DFT results

r2SCAN+rVV10, calibrated run on CaEuSnCl6 (P3m1) finished: IS (119Sn) = 4.41 mm/s